Simulation summary

formula  symmetry  method  result
VCoRuSn  F4̄3m  r²SCAN  Fermi-level DOS including spin-orbit effects 0.12 per eV per atom
ordered Hf₂.₅Ti₀.₅In₂  P4/mmm  r²SCAN  Fermi-level DOS including spin-orbit effects 0.74 per eV per atom
NiPd5Au6  Immm  r²SCAN  Fermi-level DOS including spin-orbit effects 0.50 per eV per atom
Sr₂Al₃Sn  R3̄m  r²SCAN  Fermi-level DOS including spin-orbit effects 0.43 per eV per atom
Y₄Pd₆Pt₇  Im3̄m  r²SCAN  Fermi-level DOS including spin-orbit effects 0.35 per eV per atom
MnGeTe₃  R3̄  r2SCAN+rVV10  Fermi-level DOS including spin-orbit effects 0.37 per eV per atom
CrAu₁₄In  Amm2  r²SCAN  Fermi-level DOS including spin-orbit effects 0.31 per eV per atom
Zr₄AuC₂Bi  P6̄m2  r²SCAN  Fermi-level DOS including spin-orbit effects 0.54 per eV per atom
wurtzite ZnPo  -  r2SCAN+rVV10  Fermi-level DOS including spin-orbit effects 0.003 per eV per atom
LaY₂Au₂  P4/mbm  r²SCAN  Fermi-level DOS including spin-orbit effects 1.01 per eV per atom
Ta₄Mo₃  C2/m  r²SCAN  Fermi-level DOS including spin-orbit effects 0.64 per eV per atom
Ca₂Au₆Sb  P3̄m1  r²SCAN  Fermi-level DOS including spin-orbit effects 0.32 per eV per atom
Mg₄In₃Bi₂  P1̄  r2SCAN+rVV10  Fermi-level DOS including spin-orbit effects 0.38 per eV per atom
Mg₂Pd₃Sb₂  R3m  r²SCAN  Fermi-level DOS including spin-orbit effects 0.39 per eV per atom
FeRh2Ir5  I4/mmm  r²SCAN  Fermi-level DOS including spin-orbit effects 0.90 per eV per atom; SOC-corrected cohesive energy 5.95 eV atom⁻¹
Nb5Ir4Au  P4/mmm  r²SCAN  Fermi-level DOS including spin-orbit effects 0.76 per eV per atom